We ran GGA-PBEsol on Cd4Hg2S3Se3 (P3m1) and found that its density ρ is 6.154 g/cm³, its average nearest-neighbor distance ⟨dNN⟩ is 2.564 angstrom, its a is 4.224 angstrom, its cell length c is 20.68 angstrom and its mean Hg-site bond distance (CN = 4) is 2.614 angstrom.